zinc-blende gallium(III) nitride [F4̄3m] | HSE06 hybrid DFT | calculated E_gap 2.84 eV [measured: band gap = 3.3 eV (zincblende, 0 K, direct)]
MoFeCo₃Cu₃ [P4̄m2] | GGA-PBE | electronic density of states near the Fermi level (within about 0.2 eV) 1.013 states/eV per atom | spin polarization near the Fermi level -29.28 % | largest atomic spin magnetic moment 2.738 μB
CoNiSi₂ [Pmm2] | GGA-PBEsol | electronic density of states near the Fermi level (within about 0.2 eV) 0.398 states/eV per atom | average vF 3.728 10⁵ m/s | spin polarization near the Fermi level -22.13 % | largest atomic spin magnetic moment 0.282 μB
δ-molybdenum mononitride [P6₃mc], +2% biaxial strain in the (0001) plane | GGA-PBE | a 5.858 Å | c-axis lattice parameter 5.590 Å | crystal density 8.791 g/cm3 | nearest-neighbor distance averaged over all atoms 2.154 Å | shortest Mo–X distance (X in the first shell) 2.142 Å | largest Mo–ligand distance in the first coordination shell 2.240 Å [measured: unstrained MoN (hexagonal): density = 9.18 g/cm³ (theoretical (full) density); unstrained MoN (hexagonal, P63mc): a = 5.725, c = 5.608 Å (superstructure cell with doubled axes)]
Cr3Si [Fm-3m] | GGA-PBEsol | largest atomic spin magnetic moment 0.688 μB | Hill-averaged Poisson ratio 0.322 | longitudinal wave velocity of the polycrystalline aggregate 7.224 km s⁻¹ | isotropic aggregate VS 3.702 km s⁻¹ | θD from the mean sound velocity 551.4 K [measured: Cr3Si (Pm-3n): Poisson's ratio = 0.286, Debye temperature = 439 K (film, Bloch-Grüneisen fit with parallel resistor, resistivity fit)]
CuScCl₂Br₂ [Cm] | PET-MAD-S 1.6+D3(BJ) (machine-learned potential) | E_form -1.68 eV atom⁻¹
SiGe₅P₈ [Pm] | SevenNet-0 (machine-learned potential) (remark: without LO-TO splitting) | top zone-centre optical mode 458 cm^-1
Ru₄Ge₃C [R3] | PET-MAD-S 1.6+D3(BJ) (machine-learned potential) | elastic modulus C44 59.86 GPa
Au₂Ge [P6₃/mmc] | GGA-PBEsol | electronic density of states near the Fermi level (within about 0.2 eV) 0.280 states/eV per atom
RbNa₂CrO₃ [Pnma] | PBE+U | E_form -1.74 eV atom⁻¹
Pt2Ge [P63/mmc] | RPBE | calculated E_gap 0.00 eV
Al3PAs2 [Imm2], -1% uniaxial strain along [100] | PET-OMat-S (machine-learned potential) | total energy per atom referenced to zero strain 0.725 meV atom⁻¹ | uniaxial stress σ (positive in tension) -1.075 GPa
MgZnO₂ [P4̄m2], -2.4% biaxial strain in the (110) plane | WC | directional harmonic mean hole mass ⟨1/mh*⟩⁻¹ 0.755 m₀
Li₂VNbO₆ [R3̄] | GGA-PBEsol | directional harmonic mean hole mass ⟨1/mh*⟩⁻¹ 1.964 m₀
SnSiO₄ [Cmmm], +1.5% biaxial strain in the (001) plane, other dimensions held | GGA-PBE | lowest Γ-point phonon frequency excluding acoustic modes (imaginary reported as negative) 154.7 cm^-1 | average high-frequency dielectric constant 4.292
Nb₂ZrO₆ [Immm], -1.5% biaxial strain in the (001) plane | GGA-PBE | mean atomic volume 10.4 A^3/atom
CuGaS₂ (copper gallium disulfide) [P6₃/mmc] | GGA-PBE | calculated E_gap 0.49 eV [measured: CuGaS2 (I-42d): band gap = 2.4 eV]
CdZnSe2 [P63mc], -1.5% biaxial strain in the (0001) plane | vdW-DF-C09 | conduction-band effective mass 0.08 m₀
HfWO₅ [I4mm] | revTPSS | mean atomic volume 19.5 A^3/atom
Pb₂LaNbO₆ [C2/m], +1% biaxial strain in the (010) plane | MACE-MPA-0 (machine-learned potential) | total energy per atom referenced to zero strain 1.588 meV atom⁻¹ | avg. in-plane stress (+ = tension) 1.573 GPa
FePd₂Pt [Pmmm], +1.6% uniaxial strain along [010] | GGA-PBEsol | electronic density of states near the Fermi level (within about 0.2 eV) 0.973 states/eV per atom | average vF 3.209 10⁵ m/s | spin polarization near the Fermi level -32.01 % | largest atomic spin magnetic moment 3.110 μB | total energy per atom referenced to zero strain 1.555 meV atom⁻¹ | uniaxial stress σ (positive in tension) 2.275 GPa
fluorite-type titanium dihydride | WC | electronic density of states near the Fermi level (within about 0.2 eV) 0.579 states/eV per atom | average vF 1.916 10⁵ m/s
Ni2AuIn3 [Cmmm] | PET-OMat-S (machine-learned potential) | Voigt–Reuss–Hill shear modulus 35.79 GPa | VRH Young's modulus 95.42 GPa
CaSn₃O₄, sheet, +3% biaxial strain in its plane | GGA-PBE | calculated Eg (direct) 1.986 eV